DFT results

Crystal; Symmetry; Functional; Result
Pb3Cd3Se2Te4; Cm, no. 8; DFT-r2SCAN; electron effective mass m* 0.27 m_0
ZrAu7; Fm-3m; DFT-HSE06; calculated electronic band gap 0.00 eV
Hf5PbSe8; C2/m; r2SCAN+rVV10; average DOS within approximately ±0.4 eV of the Fermi level 0.420 states/eV per atom
Pb2Cd2SnSe5; P-1; PET-MAD-S 1.6 (machine-learned potential); volume 26.4 Å^3/atom